First-principles data

Within r²SCAN+rVV10, ordered Cr₂Ta₁.₈₇₅Nb₀.₁₂₅O₁₁ [R3m] is found to have a total magnetic moment per atom of 0.00 Bohr magnetons per atom.

Within HSE06, Ca3AsP2 [P-62m] is found to have a total magnetic moment per atom of 0.00 Bohr magnetons per atom.

ordered Sc₀.₂₅Ga₀.₇₅N₅O₁₄ [I4̄] was studied in HSE06+D3, where its total magnetic moment per atom equals 0.00 Bohr magnetons per atom.

Within r²SCAN, ReOs₃ [P6₃/mmc] is found to have a total magnetic moment per atom of 0.00 Bohr magnetons per atom.

Within vdW-DF-cx, beta-As2Te3 [R-3m] is found to have a total magnetic moment per atom of 0.00 Bohr magnetons per atom.

Ag2ZnGeTe4 [I-4] was studied in HSE06+D3, where its total magnetic moment per atom equals 0.00 Bohr magnetons per atom.

Within r²SCAN+rVV10, CdIn₄Sb₄Te [P1] is found to have a total magnetic moment per atom of 0.00 Bohr magnetons per atom.

Within r²SCAN+rVV10, uzonite (As₄S₅) is found to have a total magnetic moment per atom of 0.00 Bohr magnetons per atom.

Within r²SCAN+rVV10, ordered Cd₀.₂Zn₀.₈Te₀.₈S₀.₂ [Imm2] is found to have a total magnetic moment per atom of 0.00 Bohr magnetons per atom.

Ca₂TaVO₆ [P2₁/m] was studied in r²SCAN+U, where its total magnetic moment per atom equals 0.00 Bohr magnetons per atom.

Within r²SCAN, Fe₇Co₂₄Sb [Pm3̄m] is found to have a total magnetic moment per atom of 1.93 Bohr magnetons per atom.

yavapaiite-type BaHf(PO₄)₂ was studied in r²SCAN+rVV10, where its total magnetic moment per atom equals 0.00 Bohr magnetons per atom.

Ti2Si2O7 [C2/m] was studied in PBE0, where its total magnetic moment per atom equals 0.00 Bohr magnetons per atom.

MnFe₅Ga₄ [Pmmm] was studied in r²SCAN, where its total magnetic moment per atom equals 0.00 Bohr magnetons per atom.

Within GGA-PBEsol, Ni₆Zn₂B [Fm3̄m] is found to have a total magnetic moment per atom of 0.00 Bohr magnetons per atom.

SrSbF5 [Pbcm] was studied in r²SCAN, where its total magnetic moment per atom equals 0.00 Bohr magnetons per atom.

Hg₈Bi [P1̄] was studied in r²SCAN, where its total magnetic moment per atom equals 0.00 Bohr magnetons per atom.

As4Te3Se3 [Cm] was studied in optB86b-vdW, where its total magnetic moment per atom equals 0.00 Bohr magnetons per atom.

Within r²SCAN, Sc₆SbS₅ [C2/m] is found to have a total magnetic moment per atom of 0.00 Bohr magnetons per atom.

Within r²SCAN, Hf₇Cu₁₀ [Cmce] is found to have a total magnetic moment per atom of 0.00 Bohr magnetons per atom.

Within r²SCAN+rVV10, BeP2 [C2/c] is found to have a total magnetic moment per atom of 0.00 Bohr magnetons per atom.

Within HSE06+D3, cubic InP [F4̄3m] is found to have a total magnetic moment per atom of 0.00 Bohr magnetons per atom.

Sr₂Bi₃ [Pnna] was studied in r²SCAN, where its total magnetic moment per atom equals 0.00 Bohr magnetons per atom.

Within r²SCAN, Mn₂NiPtSb₂ [R3m] is found to have a total magnetic moment per atom of 1.37 Bohr magnetons per atom.